Computed values

According to HSE06, an O vacancy with added H and F near the interface of amorphous SiO2 on amorphous InGaZnO4 (in the amorphous InGaZnO4, 1.2 Å away from interface 2) (remark: one site in one model; one charge is only metastable; the glass itself may hold the carrier; this method missed its lab check) has a (+2/+1) charge transition level above the VBM of amorphous InGaZnO4 of 3.33 eV and a (+2/0) charge transition level above the VBM of amorphous InGaZnO4 of 2.71 eV.